Within PBEsol on HSE06 geometries, Sn on Ga's site with added F (charge 0; 5.0 Å into the amorphous InGaZnO4 from the interface; nearest its centre are F at 1.0 Å, Sn at 1.0 Å and O at 2.0 Å) in a stack of a-SiO2/a-InGaZnO4 stack (model 2) (remark: atoms' shifts narrowly missed their lab check; one small model of the interface) is found to have an initial-state Zn 2p binding-energy shift caused by the defect (one atom 3.1 Å from the defect's centre) of -0.39 eV, an initial-state O 1s binding-energy shift caused by the defect (one atom 3.1 Å from the defect's centre, the lower in value of 2 sorts there) of -0.03 eV, an initial-state O 1s binding-energy shift caused by the defect (one atom 3.1 Å from the defect's centre, the higher in value of 2 sorts there) of 0.66 eV, an initial-state O 1s binding-energy shift caused by the defect (one atom 3.2 Å from the defect's centre) of 0.04 eV, an initial-state O 1s binding-energy shift caused by the defect (one atom 3.3 Å from the defect's centre) of -0.34 eV and an initial-state O 1s binding-energy shift caused by the defect (one atom 3.4 Å from the defect's centre) of 0.35 eV.